Simulation summary

Compound  Case  Functional  Energy of mixing from W2SnS4Se2 and W2SnTe4Se2 as such sheets [meV/atom]
SnW2TeS3Se2  sheet  MACE-MPA-0 (machine-learned potential)  -8.131